Crystal & Symmetry & Case & Theory & Remark & Result \\
\hline
In2Ga2BN5 & R3m & - & PET-OMAD-S (machine-learned potential) & - & mean atomic volume 11.9 Å³/atom \\
CeLi2Au3 & P4/mmm & - & r2SCAN & - & density of states N(E) averaged over approximately EF ± 0.2 eV 0.993 states/eV per atom \\
InMn2Rh3 & P4/mmm, no. 123 & - & PBEsol & - & density of states N(E) averaged over approximately EF ± 0.2 eV 0.619 states/eV per atom; spin polarisation in the vicinity of the Fermi level 76.31 %; largest atomic spin magnetic moment 3.421 Bohr magnetons \\
Ba2FeTaO6 & P4/mmm, no. 123 & +0.8% isotropic strain within the (001) plane & PBEsol+DMFT & not the ground state & theoretical electronic band gap 0.00 eV \\
Mg2Zn5O7 & Imm2, no. 44 & Imm2 atomic arrangement with 43% mixed pairs & r2SCAN & - & E_form -2.01 eV per atom \\
InBi & P4/mmm, no. 123 & - & PBEsol & - & density of states N(E) averaged over approximately EF ± 0.2 eV 0.580 states/eV per atom \\
CuSiP2 & I-42d, no. 122 & - & RPA@r2SCAN & - & E_form -0.10 eV per atom \\
Sc3C2 & R-3m, no. 166 & - & PBEsol & - & E_form -0.49 eV per atom \\